OFR2 gives IrCuIn4 (P4/mmm, no. 123) a computed VBM–CBM gap of 0.0 eV. HSE06 gives MgFeGa (I4mm, no. 107) (remark: not the ground state) a computed VBM–CBM gap of 0.0 eV. PBEsol0+SOC gives LaSc3O6 (R-3, no. 148) a computed VBM–CBM gap of 6.3 eV. r2SCAN predicts that Cu3Sc3SiSe8 (P-4, no. 81) has a computed VBM–CBM gap of 1.4 eV. HSE06 predicts that RbK2TlBr4 (P2/m) (+1.2% biaxial strain in the (001) plane) has a computed VBM–CBM gap of 4.7 eV. HSE06 gives Ti2Zn3Ga (Pmm2, no. 25) a computed VBM–CBM gap of 0.0 eV. HSE06 gives ScGaAlN3 (I4mm) (+1.6% uniaxial strain along [001]) a computed VBM–CBM gap of 2.0 eV. B1WC predicts that Rb2HOCl (P21/m, no. 11) has a computed VBM–CBM gap of 5.1 eV. r2SCAN gives HgGeF6 (R-3, no. 148) a computed VBM–CBM gap of 3.3 eV. evGW0@PBEsol predicts that HgZn3S4 (P-43m, no. 215) has a computed VBM–CBM gap of 2.2 eV. evGW@r2SCAN predicts that SiGeCl4 (Pmn21) has a computed VBM–CBM gap of 4.4 eV. HISS gives scheelite zirconium germanate a computed VBM–CBM gap of 6.8 eV.